When GaRu3Mn2 (Cmmm, No. 65) is calculated with r²SCAN, the average Bader charge of Mn is 0.72 e, the average Bader charge of Ru is -0.62 e and the average Bader charge of Ga is 0.43 e. We ran r²SCAN on Al2VHf (P4/mmm, No. 123) and found that its average Bader charge of Hf is 0.71 e, its average Bader charge of V is 0.19 e and its average Bader charge of Al is -0.45 e. When Mn4MgO4F6 (P1, No. 1) is calculated with r2SCAN+U, the average Bader charge of Mg is 1.79 e, the average Bader charge of Mn is 1.92 e, the average Bader charge of O is -1.18 e and the average Bader charge of F is -0.80 e. We ran r²SCAN on IrTi6As2 (P-62m, No. 189) and found that its average Bader charge of Ti is 1.11 e, its average Bader charge of Ir is -2.80 e and its average Bader charge of As is -1.94 e. We ran r²SCAN on Hf2La2O5S2 (I4/mmm, No. 139) and found that its average Bader charge of La is 2.03 e, its average Bader charge of Hf is 2.68 e, its average Bader charge of O is -1.36 e and its average Bader charge of S is -1.30 e. We ran r2SCAN+rVV10 on C22H16Cl2N6O4 (P-1, No. 2) and found that its average Bader charge of C is 0.46 e, its average Bader charge of H is 0.19 e, its average Bader charge of O is -1.19 e, its average Bader charge of N is -1.32 e and its average Bader charge of Cl is -0.19 e. We ran r2SCAN+rVV10 on C6H10O5 (C2, No. 5) and found that its average Bader charge of C is 0.60 e, its average Bader charge of H is 0.23 e and its average Bader charge of O is -1.19 e. We ran r²SCAN on Pt5RuSc6 (Cmmm, No. 65) and found that its average Bader charge of Sc is 1.65 e, its average Bader charge of Ru is -1.33 e and its average Bader charge of Pt is -1.72 e.